DFT results

shorted metal-ferroelectric-metal structure of Pca2_1 Hf₀.₅Zr₀.₅O₂(001) with Mo(110) as top and bottom electrodes, 8 cation planes thick, ordered alloy, bcc Mo strained to fit the film, single domain, polarization counted from cubic fluorite, with Si in place of all the outermost cations at its top interface | r2SCAN+rVV10 (remark: not checked against measurements; an interface reacted; such voltages were far off in lab checks, mostly with the wrong sign) | built-in voltage Vbi (top minus bottom electron barrier, D = 0): -0.34 V